Simulation summary

Task: estimate the LDA+SOC result for ScGe2SbTe5 (space group P3m1) (remark: doubtful: it includes the strain energy of another functional's geometry).
Answer: enthalpy of formation -0.34 eV atom⁻¹

Q: What does PBE give for Y6Co2Ga (space group Immm)?
A: The enthalpy of formation is -0.29 eV atom⁻¹.

Task: estimate the PET-OMat-S+D3(BJ) (machine-learned potential) result for ordered InSe<sub>0.75</sub>S<sub>0.25</sub> (space group P3m1, #156).
Answer: enthalpy of formation -0.51 eV atom⁻¹

Task: estimate the PET-OMAD-S (machine-learned potential) result for AuZnH2 (space group P4/mmm) (remark: doubtful: it relaxed to a cell whose proportions differ from the given one's by over 8%).
Answer: enthalpy of formation 0.54 eV atom⁻¹